DFT results

unsupported 6-cation-layer (010) slab cleaved from ferroelectric o-ZrO<sub>2</sub> (Pca21), ε<sub>biaxial</sub> = -3%, bare slab, polar axis ∥ [001]
functional: HSE06 on r2SCAN+rVV10 geometries
remark: not checked against measurements; the k-mesh can miss a band edge
ionization energy of the surface with the higher vacuum level: 8.39 eV
depth of the valence band maximum below the lower of the two surface vacuum levels: 8.34 eV
χ (face with higher E<sub>vac</sub>): 3.39 eV
electron affinity E<sub>ea</sub> of the termination with the lower vacuum energy: 3.35 eV
calculated E<sub>g</sub> (counting any surface states): 5.0 eV

slab model of the monoclinic Hf<sub>0.5</sub>Zr<sub>0.5</sub>O<sub>2</sub> (111) surface (P21/c, free-standing, 10 cation layers), Hf and Zr ordered on alternating planes, unpassivated
functional: one-shot HSE06 on r2SCAN+rVV10 orbitals and geometries
remark: not checked against measurements; the k-mesh can miss a band edge
ionization energy of the surface with the higher vacuum level: 7.92 eV
depth of the valence band maximum below the lower of the two surface vacuum levels: 7.87 eV
χ (face with higher E<sub>vac</sub>): 2.58 eV
electron affinity E<sub>ea</sub> of the termination with the lower vacuum energy: 2.53 eV
calculated E<sub>g</sub> (counting any surface states): 5.3 eV

unsupported 6-cation-layer (010) slab cleaved from ferroelectric o-HfO<sub>2</sub> (Pca21), P ∥ c, 2 HCl(ads) per face, 26 Å² cell
functional: r2SCAN+rVV10
remark: the same calculation in HSE06 missed its lab check; sensitive to the arrangement of H; the k-mesh can miss a band edge
IE from the bulk valence band edge (two-face mean): 8.76 eV